Simulation summary

LDA run on SiGe (P-3m1), -1.5% uniaxial strain along [0001] finished: directional harmonic mean hole mass ⟨1/m_h*⟩⁻¹ = 0.195 m_0, elastic strain energy = 2.666 meV atom⁻¹, uniaxial normal stress (compression negative) = -2.819 GPa
mBJ run on BaNCTeCl (P2_1/m), +2.4% biaxial strain in the (100) plane (remark: doubtful) finished: directional harmonic mean hole mass ⟨1/m_h*⟩⁻¹ = 2.165 m_0
mBJ run on GaInO3 (R3c) (remark: doubtful) finished: directional harmonic mean hole mass ⟨1/m_h*⟩⁻¹ = 1.899 m_0
PBEsol run on zirconium silicate (P2_1/c) (remark: doubtful) finished: directional harmonic mean hole mass ⟨1/m_h*⟩⁻¹ = 2.239 m_0
r²SCAN run on ordered Zr0.5Hf0.5O2 (I-4m2), +1.5% biaxial strain in the (001) plane (remark: doubtful) finished: directional harmonic mean hole mass ⟨1/m_h*⟩⁻¹ = 2.148 m_0
r²SCAN run on ScPb2TaO6 (Pmm2) (remark: doubtful) finished: directional harmonic mean hole mass ⟨1/m_h*⟩⁻¹ = 0.569 m_0
PBEsol run on InGaAl4N6 (Cm), -2.25% uniaxial strain along [010], other dimensions held (remark: doubtful) finished: directional harmonic mean hole mass ⟨1/m_h*⟩⁻¹ = 1.252 m_0
PBE run on Pb2HfZrO6 (P4mm), +2% biaxial strain in the (100) plane (remark: doubtful) finished: directional harmonic mean hole mass ⟨1/m_h*⟩⁻¹ = 0.616 m_0